First-principles data

When Fe₂YGe₂ (space group I4/mmm, no. 139) ((001)-plane biaxial strain: +1.5%) is calculated with GGA-PBEsol, the N(E) within ~0.2 eV of E_F is 0.979 states/eV per atom, the max. atomic spin moment m_s is 0.182 μ_B, the E(ε) − E(0) is 2.358 meV/atom and the half-trace of the in-plane stress tensor (compression negative) is 1.759 GPa. We ran HSE on TlAsP2S6 (space group P21) and found that its calculated energy gap is 3.10 eV. When Hg₂CdMg₂Te₅ (space group C222, no. 21) is calculated with PET-OMAD-S (machine-learned potential), the average volume per atom is 34.0 A^3/atom. When C₇H₄NiO₂S₇ (space group C2/c, no. 15) (at 2 gigapascals) is calculated with MACE-MPA-0+D3(BJ) (machine-learned potential), the lowest optical-branch frequency at the BZ center (negative for an imaginary mode) is 36.73 cm⁻¹. We ran GGA-PBEsol on ZnMg5Se4Te2 (space group P3m1) and found that its C33 is 74.58 GPa, its C44 is 12.26 GPa, its VRH Poisson's ratio is 0.355, its aggregate compressional wave velocity V_P is 4.114 km/s, its v_t (polycrystal) is 1.949 km/s and its Debye temperature from elastic constants is 215.8 K. We ran GGA-PBEsol on Cd₄S₂SeTe (space group P3m1, no. 156) (under uniaxial strain of -1% in the [0001] direction) (remark: without LO-TO splitting) and found that its highest phonon wavenumber at q = 0 (without LO–TO splitting) is 286 cm⁻¹. We ran r²SCAN on K₅CsP₂ (space group P3m1, no. 156) and found that its C33 is 29.16 GPa, its C44 is 4.94 GPa, its VRH Poisson's ratio is 0.322, its aggregate compressional wave velocity V_P is 3.252 km/s, its v_t (polycrystal) is 1.666 km/s and its Debye temperature from elastic constants is 166.8 K. When AlCoY₃S₇ (space group P6₃, no. 173) is calculated with r²SCAN, the max. atomic spin moment m_s is 1.862 μ_B.